[optB88-vdW//rev-vdW-DF2] the reaction 3 Ir(CH2CHCH2)(CO)3(g) + SiH2Cl2(g) → Ir3Si(s) + 3/2 CH3CHCH2(g) + 3/2 CH2CCH2(g) + 9 CO(g) + 2 HCl(g) (remark: this method missed its lab check, putting depositions too far uphill): electronic reaction energy ΔE_r = 6.89 eV, Gibbs reaction energy at 200 °C, all gases at 1 bar each = -0.52 eV, Gibbs reaction energy at 300 °C, all gases at 1 bar each = -1.92 eV, Gibbs reaction energy at 400 °C, all gases at 1 bar each = -3.30 eV
[DFT-r2SCAN] amorphous multicomponent oxide with In, Ga and Zn cations in a mole ratio of 4:1:1, O atom (bonded to 2 Ga and 1 Zn; 3.31 Å from the defect) at an O vacancy (charge +2; the missing O was bonded to 3 In and 1 Ga; nearest metals Ga at 1.6 Å, In at 2.1 Å, In at 2.5 Å, In at 2.8 Å and In at 3.3 Å) (remark: not checked against measurements; a learned potential made the glass; without the cell's charged background, about 0.2 eV higher per unit of positive charge; with the core hole its sign may differ): O 1s binding energy shift without final-state effects, relative to the O average in the defect-free film = -0.04 eV, initial-state O 1s core-level binding energy shift relative to the same atom in the defect-free structure = -0.31 eV
[scalar-relativistic r2SCAN] beryllium–bismuth neutral-atom pair in isolation, lowest electronic state found, unrestricted calculation: expectation value of the total spin-squared operator S² at r = 1.6 Å = 0.76, expectation value of the total spin-squared operator S² at r = 1.8 Å = 0.76, expectation value of the total spin-squared operator S² at r = 2 Å = 0.77, expectation value of the total spin-squared operator S² at r = 2.2 Å = 3.76
[DFT-r2SCAN] Al2Cu (space group I4/mcm, #140), C_i defect, structure: θ phase, supercell size: 96 sites (remark: leaves out electrons at density maxima between the atoms): partial charge on carbon from Bader analysis = -2.62 e
[RPBE//rev-vdW-DF2] C2H4(ads) on Si-terminated WSi2(112), tetragonal phase (remark: the same calculation in rev-vdW-DF2 missed its lab check): adsorption energy E_ads (negative = bound) = -0.78 eV, formation energy with CH4(g) and H2(g) as reference states = 1.64 eV
[transition-state theory with Eckart tunneling on ωB97M-V//ωB97X-D3(BJ)] gas-phase reaction MoOF4 + Si(OCH3)(OSiH3)3 → MoO(CH3O)F3 + SiF(OSiH3)3, second reactant: a molecular model of a methoxy group; surface modeled: silica (remark: not checked against measurements; overstated, as the saddle lies below the reactants): log10(k_∞/k_coll) at 100 °C = -8.0, log10(k_∞/k_coll) at 200 °C = -7.9, log10(k_∞/k_coll) at 300 °C = -7.8, log10(k_∞/k_coll) at 400 °C = -7.7
[r2SCAN+rVV10] Ruddlesden-Popper Ca3Ti2O7, (001) film at 0% biaxial strain, space group Cmc21, the ideal Ruddlesden-Popper cell's axes a ≤ b (remark: not checked against measurements; the cell is polar, so this may be a frozen ferroelectric's response): ionic polarization calculated from formal charges = 10.5 μC cm⁻²
[RPBE on r2SCAN geometries] Re (space group P6_3/mmc, #194), I_1 stacking fault on (0001), ε_zz = −3% (z ∥ plane normal), enthalpy at the corresponding fixed σ_zz (remark: not checked against measurements): planar fault energy = 52.2 mJ/m²
[DFT-r2SCAN] H at an interstitial site in amorphous In-Zn oxide (In:Zn = 2:1 at. ratio), +1 charge state, OH with O bonded to In×3 (2.23/2.25/2.29 Å), d(H···O) = 1.74 Å to the next O (remark: a learned potential made the glass; this method's wavenumbers just missed their lab check): harmonic wavenumber of the O–H stretching mode = 3167 cm-1, O–H bond distance = 0.993 angstrom, Bader net charge on hydrogen = 0.61 e
[rev-vdW-DF2//r2SCAN+rVV10] clean (-111)-oriented slab of monoclinic HfO2, reaction Hf* + SnCl4(g) → [1 Sn in Hf's place]* + HfCl4(g) at a top Hf atom (originally bonded to 6 O), 1.31 nm² surface cell (remark: not checked against measurements): conversion reaction energy = 1.75 eV
[LAK on r2SCAN geometries] Si (Fd-3m) with Tl on 1.56% of the Si sites (7.7×10²⁰ cm⁻³), periodic array of neutral dopants, at the undoped r2SCAN lattice, no spin-orbit coupling (remark: the same calculation in HSE06 missed its lab check): Drude effective mass for an equal density of holes in the rigid bands of the undoped host = 0.380 m_e, unscreened plasma frequency ħω_p (rigid-band model of the undoped host, same hole density) = 1.68 eV
[scalar-relativistic Hartree-Fock] yttrium–lutetium neutral-atom pair in isolation, lowest-energy state found, with respect to the isolated atoms (remark: not checked against measurements): interatomic potential energy U(r) at r = 0.35 Å = 9371.2 eV, interatomic potential energy U(r) at r = 0.4 Å = 6415.9 eV, interatomic potential energy U(r) at r = 0.45 Å = 4524.8 eV, interatomic potential energy U(r) at r = 0.5 Å = 3230.7 eV, interatomic potential energy U(r) at r = 0.6 Å = 1681.6 eV, interatomic potential energy U(r) at r = 0.7 Å = 948.1 eV
[ωB97M-V/SMD//B3LYP-D4] Ti–O bond-breaking reaction in the etching of TiO2 by aqueous HF2⁻ with NH4⁺, modeled by the Ti(OH)3-OTi(OH)3 cluster, via initial addition of the incoming ligand to the metal, 1 M etchant as a preformed complex, 3 added explicit waters (remark: this method missed its lab check; the metal has fewer neighbors than in many solids, so may react far more easily than its film; the metal may hold too few waters; ωB97M-V's barriers on metals are below measured ones; forms with a further bridge, which can be much lower, were left out): electronic part (gas phase) of the Gibbs activation barrier at 25 °C = 21.5 kJ mol⁻¹, continuum solvation contribution to the Gibbs energy of activation at 25 °C = 37.6 kJ mol⁻¹, contribution of the zero-point energy change to the free energy of activation at 25 °C = -6.8 kJ mol⁻¹, thermal enthalpy component of the free energy barrier at 25 °C = -1.2 kJ mol⁻¹, -TΔS term in the Gibbs free energy barrier at 25 °C = 2.1 kJ mol⁻¹
[harmonic transition-state theory on optB88-vdW//rev-vdW-DF2] the reaction MoO(OH)F2* → MoO2F2* + H* on Mo(110) (remark: the same calculation in rev-vdW-DF2 missed its lab check on barriers): log10 k_f(200 °C) in s⁻¹ = 6.4, log10 k_f(300 °C) in s⁻¹ = 7.6, log10 k_f(400 °C) in s⁻¹ = 8.4, log10 of the site-normalized backward rate constant in s⁻¹ at unit coverages, 300 °C = -2.1
[HSE06 on r2SCAN geometries] InGaZnO4 in the amorphous phase, O atom (bonded to 1 In and 3 Ga; 2.63 Å from the defect) (the higher in coupling of 2 such) at interstitial H (charge +1; as a hydroxyl; nearest metals Ga at 2.3 Å, In at 2.6 Å, Ga at 2.6 Å, Zn at 2.7 Å and Ga at 2.9 Å) (remark: such values missed their lab check; a learned potential made the glass): ¹⁷O quadrupolar coupling constant C_Q = 2.68 MHz
[PBEsol ΔSCF on r2SCAN+rVV10 geometries] α-cristobalite SiO2(101) with 4.9 single silanols per nm², O atom (in C6H18N3O3Sn; bonded to H and O; donating an H bond to O) of the adsorbed product of the step O-Sn(NMe2)3* + O3 → O-Sn(NMe2)2(NMeCH2-OOOH)* (earlier: Sn(NMe2)4 binds at O-H and loses NMe2 as HNMe2), coverage 0.61 per nm² (remark: not checked against measurements; the product may have lower forms; less sure, as electrons probably drifted into a level that the hole pulls down): O 1s core-level shift (CLS) from O bonded to O in the free O3 molecule = -2.47 eV